Calculated properties

When a nanosheet of 1T-SSeSn (number of layers: 1) is calculated with r2SCAN, the CBM effective mass is 0.35 m_e.

We ran PBEsol on MgCdAl2Ga2O8 (space group Imm2) and found that its CBM effective mass is 0.29 m_e.